Q: What does PBE+D3(BJ) give for zirconium chloride (P2/c, #13)?
A: The minimum first-shell distance around Cl is 2.322 angstrom and the first-shell Cl bond distance (max.) is 2.674 angstrom.

Task: estimate the rev-vdW-DF2 result for manganous chloride (C2/m, #12).
Answer: minimum first-shell distance around Cl 2.522 angstrom and first-shell Cl bond distance (max.) 2.529 angstrom

Task: estimate the PBE+D3(BJ) result for aluminium trichloride (C2/m, #12).
Answer: minimum first-shell distance around Cl 2.332 angstrom and first-shell Cl bond distance (max.) 2.333 angstrom

Q: What does PBE+D3(BJ) give for Mg2ZnCl6 (C2/m)?
A: The minimum first-shell distance around Cl is 2.474 angstrom and the first-shell Cl bond distance (max.) is 2.497 angstrom.

Q: What does rev-vdW-DF2 give for iron dichloride (C2/m, #12) (remark: not the ground state)?
A: The minimum first-shell distance around Cl is 2.449 angstrom and the first-shell Cl bond distance (max.) is 2.459 angstrom.

Q: What does PBE+D3(BJ) give for TiCl4 (P2/c)?
A: The minimum first-shell distance around Cl is 2.188 angstrom and the first-shell Cl bond distance (max.) is 2.571 angstrom.

Task: estimate the PBE+D3(BJ) result for BiCdO2Cl (P21/m, #11).
Answer: minimum first-shell distance around Cl 2.536 angstrom and first-shell Cl bond distance (max.) 2.536 angstrom

Task: estimate the DFT-PBEsol result for Cu2Rb2Cl3Br3 (Cm, #8).
Answer: minimum first-shell distance around Cl 2.302 angstrom and first-shell Cl bond distance (max.) 2.496 angstrom

Task: estimate the PBE+D3(BJ) result for MgZnCl4 (C2/m).
Answer: minimum first-shell distance around Cl 2.476 angstrom and first-shell Cl bond distance (max.) 2.502 angstrom

Q: What does PBE+D3(BJ) give for MoTaAs2Cl2 (Cm, #8)?
A: The minimum first-shell distance around Cl is 2.439 angstrom and the first-shell Cl bond distance (max.) is 2.497 angstrom.